When ZrTiIr2Sb2 (P-4m2) is calculated with HSE06 hybrid DFT, the volume per atom is 19.9 Å³ per atom. We ran r2SCAN+rVV10 on Cs2SnTe4 (Pnma) and found that its volume per atom is 41.5 Å³ per atom.